HSE06@PBE gives Ge3SiO8 in C2/m, No. 12 (uniaxial strain ε = +1% along [001]) a calculated E_gap of 4.26 eV.
In the lab, SiC (P63mc) shows a formation enthalpy of -66.6 kJ/mol (4H). PET-MAD-S 1.6 (machine-learned potential) predicts that 4H-SiC in P63mc, No. 186 (starting from P63mc structure 1) has a ΔH_f of -0.34 eV atom⁻¹.
PET-OMat-S (machine-learned potential) predicts that hafnium zirconium nitride (HfZr3N4) in R-3m, No. 166 has a V/N of 12.0 Å³ per atom.
PBEsol gives SnGe2N4 in R3m, No. 160 a modulus of rigidity (Hill average) of 125.3 GPa, an isotropic Young's modulus in the Voigt–Reuss–Hill (VRH) scheme of 312.4 GPa, an elastic stiffness constant C11 of 399.9 GPa, an elastic stiffness constant C12 of 125.1 GPa and an elastic stiffness constant C13 of 91.85 GPa.
optB88-vdW gives CuInClBr in Amm2, No. 38 a mean Fermi velocity ⟨v_F⟩ of 2.471 10⁵ m/s.
PET-OMat-S (machine-learned potential) predicts that B2 RuZr (in the unit cell of CuZr) has a polycrystalline longitudinal elastic wave velocity v_l of 5.656 km s⁻¹, a polycrystalline shear wave velocity of 2.992 km s⁻¹ and a Debye characteristic temperature from elastic data of 384.2 K.
PBEsol predicts that lead cadmium sulfide (PbCdS2) in P4/mmm, No. 123 (in the unit cell of SnCdS2) has a density of electronic states g(E) within roughly 0.2 eV on either side of the Fermi level of 0.141 states/eV per atom, a modulus of rigidity (Hill average) of 33.84 GPa, an isotropic Young's modulus in the Voigt–Reuss–Hill (VRH) scheme of 89.59 GPa, an elastic stiffness constant C11 of 127.8 GPa, an elastic stiffness constant C12 of 90.35 GPa and an elastic stiffness constant C13 of 36.16 GPa.
PBE gives Na2YTe2F in Cmmm, No. 65 (remark: doubtful: it includes the strain energy of another functional's geometry) a ΔH_f of -1.67 eV atom⁻¹.
GFN1-xTB (tight binding) predicts that SnSi5C6 in P3m1, No. 156 (uniaxial strain ε = +3% along [11-20]) has a m_e* of 0.78 m_0.
r²SCAN gives BaLaAlO4 in I4mm (on the lattice of SrLaAlO4) a lowest zone-center optical phonon frequency (negative if imaginary) of 124.5 cm^-1.
MACE-MPA-0 (machine-learned potential) predicts that SrPbZr2O6 in I-42m (+3% biaxial strain in the (001) plane) has a strain energy of 20.17 meV/atom and a direction-averaged in-plane stress σ_ip (positive for tension) of 7.122 GPa.
r2SCAN+rVV10 gives BeReN2 in P63/mmc a density of electronic states g(E) within roughly 0.2 eV on either side of the Fermi level of 0.517 states/eV per atom.
r²SCAN predicts that γ-Li3PS4 has a harmonic average of the effective mass of holes over crystal directions of 1.424 m_0.
PW91 predicts that a sheet of BP has an ionization energy of 5.15 eV.
PBE+D3(BJ) gives WMo3S3Se5 in P3m1, No. 156 ((0001) in-plane biaxial strain of +1.6%) a V/N of 19.3 Å³ per atom.
LDA predicts that SnSiC2 in P63mc, No. 186 (ε = -1.5% along [0001], all other strain components zero) (remark: doubtful: it includes the strain energy of another functional's geometry) has a strain energy of -5.468 meV/atom.